DFT results

With r²SCAN+rVV10, we obtain for F-43m ScNiSb(110) on R-3c LaAlO3(11-20) a work of separation W_sep of 1.67 J/m², a shortest interfacial contact distance of 2.01 Å and an interface dipole potential of 1.15 eV.